DFT results

formula	functional	remark	reaction energy (each species adsorbed separately) [eV]
the reaction Mo(Cp)* → Mo(cyclo[CCHCHCHCH])* + H* on Mo(111)	rev-vdW-DF2	this method puts whole depositions too far uphill	0.25